r2SCAN meta-GGA gives orthorhombic Pt5Ag [Cmmm] an elastic constant C44 of 89.6 GPa, an elastic constant C55 of 94.6 GPa and an elastic constant C66 of 66.7 GPa.
r2SCAN meta-GGA predicts that monoclinic PdTi4S8 [C2/m] has an elastic constant C46 of -5.7 GPa.